Chevrel-phase SrMo₆S₈ by r²SCAN -> strontium 4d density of states at the Fermi energy per eV per strontium atom 0.072, molybdenum 4d density of states at the Fermi energy per eV per molybdenum atom 0.61, sulfur 3p density of states at the Fermi energy per eV per sulfur atom 0.18
Sr₂Pd₂Ag₃ (C2/m) by r²SCAN -> strontium 4d density of states at the Fermi energy per eV per strontium atom 0.42, palladium 4d density of states at the Fermi energy per eV per palladium atom 0.18, silver 4d density of states at the Fermi energy per eV per silver atom 0.037
CsCl-type VMn by r²SCAN -> vanadium 3d density of states at the Fermi energy per eV per vanadium atom 0.69, manganese 3d density of states at the Fermi energy per eV per manganese atom 0.35
Sr₈BiSb₅ (I4̄) by r2SCAN+rVV10 -> strontium 4d density of states at the Fermi energy per eV per strontium atom 0.33, bismuth 6s density of states at the Fermi energy per eV per bismuth atom 0.006, bismuth 6p density of states at the Fermi energy per eV per bismuth atom 1.91, antimony 5s density of states at the Fermi energy per eV per antimony atom 0.008, antimony 5p density of states at the Fermi energy per eV per antimony atom 1.29
Mg₆Cd₂Ga (P6̄2m) by r²SCAN -> cadmium 4d density of states at the Fermi energy per eV per cadmium atom 0.007, gallium 4s density of states at the Fermi energy per eV per gallium atom 0.067, gallium 4p density of states at the Fermi energy per eV per gallium atom 0.44
ZnGaAl (Amm2) by r²SCAN -> zinc 3d density of states at the Fermi energy per eV per zinc atom 0.011, gallium 4s density of states at the Fermi energy per eV per gallium atom 0.093, gallium 4p density of states at the Fermi energy per eV per gallium atom 0.34, aluminum 3p density of states at the Fermi energy per eV per aluminum atom 0.22
La₃MnPt₈ (R3m) by r²SCAN -> lanthanum 5d density of states at the Fermi energy per eV per lanthanum atom 0.36, lanthanum 4f density of states at the Fermi energy per eV per lanthanum atom 0.060, manganese 3d density of states at the Fermi energy per eV per manganese atom 0.18, platinum 5d density of states at the Fermi energy per eV per platinum atom 0.30
Li₄Y₃ThS₈ (R3̄m) by r²SCAN -> yttrium 4d density of states at the Fermi energy per eV per yttrium atom 0.61, thorium 6d density of states at the Fermi energy per eV per thorium atom 0.87, thorium 5f density of states at the Fermi energy per eV per thorium atom 0.19, sulfur 3p density of states at the Fermi energy per eV per sulfur atom 0.053